With HSE, we obtain for a Cu–Mg defect pair (Cu$_{i}$–Mg$_{Al}$) in α-Al$_2$O$_3$ (charge +1, spin 1/2, about C1 symmetry, nucleus: Al with 6 O at 1.82 to 1.98 Å and 1 Cu at 2.26 Å, 2.26 Å from the atom with the most spin) (remark: the isotropic part lacks core polarization) a smallest-magnitude principal component of A(²⁷Al) of -3.54 MHz, an intermediate-magnitude principal component of A(²⁷Al) of -6.03 MHz and a largest-magnitude principal value of the ²⁷Al hyperfine tensor of -6.58 MHz. Calculations on Ca replacing Al in wurtzite AlN (charge 0, spin 1/2, about Cs symmetry, nucleus: Al with 4 N at 1.86 to 1.94 Å, 1.94 Å from the atom with the most spin) with HSE (remark: the isotropic part lacks core polarization) yield a smallest-magnitude principal component of A(²⁷Al) of -19.7 MHz, an intermediate-magnitude principal component of A(²⁷Al) of -22.1 MHz and a largest-magnitude principal value of the ²⁷Al hyperfine tensor of -23.0 MHz. With HSE, we obtain for an O–Al defect pair (O$_{C}$–Al$_{Si}$) in 4H-SiC (4H polytype, charge 0, spin 1/2, on the hexagonal site of C and the quasi-cubic site of Si, about C1 symmetry, nucleus: Al with 1 O at 1.94 Å and 3 C at 1.95 to 1.97 Å, part of the defect, 3.31 Å from the atom with the most spin) (remark: the isotropic part lacks core polarization) a smallest-magnitude principal component of A(²⁷Al) of -0.06 MHz, an intermediate-magnitude principal component of A(²⁷Al) of -1.09 MHz and a largest-magnitude principal value of the ²⁷Al hyperfine tensor of 4.60 MHz. With HSE, we obtain for Al on Si's site next to N on O's site in HfSiO4 (I41/amd) (charge +1, spin 1/2, about C1 symmetry, nucleus: Al with 3 O at 1.69 to 1.71 Å and 1 N at 1.94 Å, part of the defect, 1.94 Å from the atom with the most spin) (remark: this charge is never the stable one; the isotropic part lacks core polarization) a smallest-magnitude principal component of A(²⁷Al) of -18.8 MHz, an intermediate-magnitude principal component of A(²⁷Al) of -20.3 MHz and a largest-magnitude principal value of the ²⁷Al hyperfine tensor of -20.7 MHz. Calculations on Al on Zr's site next to F on O's site in HfZrO4 (Pc) (polar orthorhombic phase, Hf and Zr in alternate (001) planes, charge +1, spin 1/2, on the O site with 2 Hf and 1 Zr at a mean 2.11 Å, about C1 symmetry, nucleus: Al with 5 O at 1.87 to 1.97 Å, part of the defect, 1.89 Å from the atom with the most spin) with HSE (remark: a lower, rearranged state exists; the isotropic part lacks core polarization) yield a smallest-magnitude principal component of A(²⁷Al) of -32.1 MHz, an intermediate-magnitude principal component of A(²⁷Al) of -34.1 MHz and a largest-magnitude principal value of the ²⁷Al hyperfine tensor of -35.2 MHz.